Simulation summary

Compound; Space group; Theory; Result
Cu5Au6In; P2/m, monoclinic; r2SCAN; "In 5p electron count per atom (filled states) 2.7; band center ε_5p − EF of occupied In states -4.28 eV"
YRh2Ga; P4/mmm, tetragonal; r2SCAN; "Ga 4p electron count per atom (filled states) 2.1; band center ε_4p − EF of occupied Ga states -3.19 eV"
La3Cu2Sn3; Cmcm; r2SCAN; "La 5d electron count per atom (filled states) 2.2; band center ε_5d − EF of occupied La states -1.89 eV; La 4f electron count per atom (filled states) 0.1; band center ε_4f − EF of occupied La states -1.41 eV; Cu 3d electron count per atom (filled states) 9.7; band center ε_3d − EF of occupied Cu states -3.02 eV"
C5H9BrI5N5O; P-1; r2SCAN+rVV10; "N 2p electron count per atom (filled states) 3.3; occupied N 2p band center relative to the valence band maximum -6.57 eV; I 5p electron count per atom (filled states) 5.1; occupied I 5p band center relative to the valence band maximum -1.55 eV; Br 4p electron count per atom (filled states) 5.7; occupied Br 4p band center relative to the valence band maximum -1.21 eV"
Rb4U5O16Cl2; P21/c; r2SCAN; "O 2p electron count per atom (filled states) 4.5; occupied O 2p band center relative to the valence band maximum -2.55 eV; Cl 3p electron count per atom (filled states) 5.5; occupied Cl 3p band center relative to the valence band maximum -1.89 eV"
D022 NbNi3; -; r2SCAN; "Nb 4d electron count per atom (filled states) 4.4; band center ε_4d − EF of occupied Nb states -3.38 eV; Ni 3d electron count per atom (filled states) 8.8; band center ε_3d − EF of occupied Ni states -2.25 eV"
Ni12Al3Sb; P4/mmm, tetragonal; r2SCAN; "Ni 3d electron count per atom (filled states) 8.9; band center ε_3d − EF of occupied Ni states -2.06 eV; Al 3p electron count per atom (filled states) 2.4; band center ε_3p − EF of occupied Al states -4.34 eV; Sb 5s electron count per atom (filled states) 1.6; band center ε_5s − EF of occupied Sb states -10.93 eV"
CrFe2AlC; P4/mmm, tetragonal; r2SCAN; "C 2p electron count per atom (filled states) 3.4; band center ε_2p − EF of occupied C states -5.41 eV"
C8H16CuIN2; C222_1, orthorhombic; r2SCAN+rVV10; "N 2p electron count per atom (filled states) 3.6; occupied N 2p band center relative to the valence band maximum -6.28 eV; H 1s electron count per atom (filled states) 0.6; occupied H 1s band center relative to the valence band maximum -6.38 eV; Cu 3d electron count per atom (filled states) 9.8; occupied Cu 3d band center relative to the valence band maximum -1.23 eV"
CaNiCuAs2; I-4m2, tetragonal; r2SCAN; "Ni 3d electron count per atom (filled states) 9.0; band center ε_3d − EF of occupied Ni states -1.89 eV; Cu 3d electron count per atom (filled states) 9.7; band center ε_3d − EF of occupied Cu states -3.69 eV; As 4s electron count per atom (filled states) 1.7; band center ε_4s − EF of occupied As states -12.06 eV"
Fr2La6N2Te7; C2/m, monoclinic; r2SCAN+rVV10; "La 5d electron count per atom (filled states) 1.8; occupied La 5d band center relative to the valence band maximum -2.15 eV; La 4f electron count per atom (filled states) 0.2; occupied La 4f band center relative to the valence band maximum -0.96 eV; N 2p electron count per atom (filled states) 3.8; occupied N 2p band center relative to the valence band maximum -1.40 eV"
C6H10ClN3; C2/c; r2SCAN+rVV10; "C 2p electron count per atom (filled states) 2.6; occupied C 2p band center relative to the valence band maximum -4.93 eV; H 1s electron count per atom (filled states) 0.6; occupied H 1s band center relative to the valence band maximum -5.44 eV; N 2p electron count per atom (filled states) 3.8; occupied N 2p band center relative to the valence band maximum -4.99 eV"
NaCu2RuCl8; P-1; r2SCAN+U+rVV10; "Cu 3d electron count per atom (filled states) 9.6; occupied Cu 3d band center relative to the valence band maximum -2.72 eV; Ru 4d electron count per atom (filled states) 6.3; occupied Ru 4d band center relative to the valence band maximum -3.57 eV; Cl 3p electron count per atom (filled states) 5.4; occupied Cl 3p band center relative to the valence band maximum -3.14 eV"
La7In3N2; Cmmm; r2SCAN; "La 5d electron count per atom (filled states) 1.9; band center ε_5d − EF of occupied La states -1.71 eV; La 4f electron count per atom (filled states) 0.2; band center ε_4f − EF of occupied La states -1.82 eV; In 5s electron count per atom (filled states) 1.2; band center ε_5s − EF of occupied In states -5.27 eV"
Sc3PdSi3; C2/m, monoclinic; r2SCAN; "Sc 3d electron count per atom (filled states) 1.9; band center ε_3d − EF of occupied Sc states -1.92 eV; Pd 4d electron count per atom (filled states) 9.2; band center ε_4d − EF of occupied Pd states -4.19 eV; Si 3p electron count per atom (filled states) 3.2; band center ε_3p − EF of occupied Si states -3.22 eV"
Tutton salt Cs2Co(SO4)2·6H2O; -; r2SCAN+U; "S 3p electron count per atom (filled states) 1.2; occupied S 3p band center relative to the valence band maximum -6.20 eV; O 2p electron count per atom (filled states) 5.0; occupied O 2p band center relative to the valence band maximum -3.64 eV"
C4H6DyFO6; C2/m, monoclinic; r2SCAN+rVV10; "O 2p electron count per atom (filled states) 4.7; occupied O 2p band center relative to the valence band maximum -2.94 eV; F 2p electron count per atom (filled states) 5.6; occupied F 2p band center relative to the valence band maximum -2.65 eV"
KAcO2; R-3m; r2SCAN; "O 2p electron count per atom (filled states) 4.9; occupied O 2p band center relative to the valence band maximum -0.99 eV"
Zn3Mn2O7; Cmc2_1, orthorhombic; r2SCAN+U; "Zn 3d electron count per atom (filled states) 9.9; occupied Zn 3d band center relative to the valence band maximum -4.43 eV; Mn 3d electron count per atom (filled states) 4.8; occupied Mn 3d band center relative to the valence band maximum -4.09 eV; O 2p electron count per atom (filled states) 5.1; occupied O 2p band center relative to the valence band maximum -2.99 eV"
NiCoFeF6; P4_2nm, tetragonal; r2SCAN+U; "Ni 3d electron count per atom (filled states) 8.1; occupied Ni 3d band center relative to the valence band maximum -3.85 eV; Co 3d electron count per atom (filled states) 7.1; occupied Co 3d band center relative to the valence band maximum -3.43 eV; Fe 3d electron count per atom (filled states) 6.1; occupied Fe 3d band center relative to the valence band maximum -3.22 eV"
Zr2VTe4; C2/m, monoclinic; r2SCAN+rVV10; "Zr 4d electron count per atom (filled states) 3.1; band center ε_4d − EF of occupied Zr states -2.69 eV; V 3d electron count per atom (filled states) 3.9; band center ε_3d − EF of occupied V states -1.82 eV; Te 5s electron count per atom (filled states) 1.7; band center ε_5s − EF of occupied Te states -11.92 eV"
La2Ni8P; Amm2, orthorhombic; r2SCAN; "P 3p electron count per atom (filled states) 3.8; band center ε_3p − EF of occupied P states -4.82 eV"
PaNbVO6; P-31c, trigonal; r2SCAN+U; "Pa 6d electron count per atom (filled states) 1.6; occupied Pa 6d band center relative to the valence band maximum -5.37 eV; Pa 5f electron count per atom (filled states) 1.5; occupied Pa 5f band center relative to the valence band maximum -3.63 eV; Nb 4d electron count per atom (filled states) 2.5; occupied Nb 4d band center relative to the valence band maximum -5.64 eV"
Y2NiZnSi2; Pmm2; r2SCAN; "Si 3p electron count per atom (filled states) 3.4; band center ε_3p − EF of occupied Si states -2.59 eV"
Cs2NiFe(CN)6; Fm-3m, cubic; r2SCAN; "C 2p electron count per atom (filled states) 2.5; occupied C 2p band center relative to the valence band maximum -3.97 eV; N 2p electron count per atom (filled states) 3.8; occupied N 2p band center relative to the valence band maximum -3.93 eV"
Zn4ZrTiO8; C2/m, monoclinic; r2SCAN; "O 2p electron count per atom (filled states) 5.1; occupied O 2p band center relative to the valence band maximum -3.06 eV"
Ca6MgAl; I4/mmm, tetragonal; r2SCAN; "Al 3p electron count per atom (filled states) 3.6; band center ε_3p − EF of occupied Al states -1.18 eV"
V2Mo13; P-1, triclinic; r2SCAN; "V 3d electron count per atom (filled states) 3.8; band center ε_3d − EF of occupied V states -1.95 eV; Mo 4d electron count per atom (filled states) 5.2; band center ε_4d − EF of occupied Mo states -2.83 eV"
K3NaMo2O8; C2/c, monoclinic; r2SCAN; "K 3p electron count per atom (filled states) 6.0; occupied K 3p band center relative to the valence band maximum -10.91 eV; Mo 4d electron count per atom (filled states) 3.5; occupied Mo 4d band center relative to the valence band maximum -3.04 eV; O 2p electron count per atom (filled states) 4.9; occupied O 2p band center relative to the valence band maximum -1.32 eV"
Cu4AgZn2; Immm; r2SCAN; "Cu 3d electron count per atom (filled states) 9.8; band center ε_3d − EF of occupied Cu states -3.06 eV; Ag 4d electron count per atom (filled states) 9.9; band center ε_4d − EF of occupied Ag states -5.15 eV; Zn 3d electron count per atom (filled states) 10; band center ε_3d − EF of occupied Zn states -7.60 eV"
AuTeBr8; P-1, triclinic; r2SCAN+rVV10; "Au 5d electron count per atom (filled states) 9.2; occupied Au 5d band center relative to the valence band maximum -4.05 eV; Te 5s electron count per atom (filled states) 1.9; occupied Te 5s band center relative to the valence band maximum -11.30 eV; Te 5p electron count per atom (filled states) 2.9; Br 4p electron count per atom (filled states) 5.2"
CoInTaSe3; P2_1/m, monoclinic; r2SCAN; "Co 3d electron count per atom (filled states) 7.8; band center ε_3d − EF of occupied Co states -2.36 eV; In 5s electron count per atom (filled states) 1.8; band center ε_5s − EF of occupied In states -4.19 eV; In 5p electron count per atom (filled states) 1.1; Ta 5d electron count per atom (filled states) 3.9"